crystal & functional & q_Bader(ads) [e] & ΔΦ upon adsorption (1 adsorbate per 1.35 nm²) [eV] & harmonic ν_max of the adsorbate [1/cm] \\
\hline
CH2C(C)O* on Ru(10-15) & rev-vdW-DF2 & -1.02 & 0.04 & 3086 \\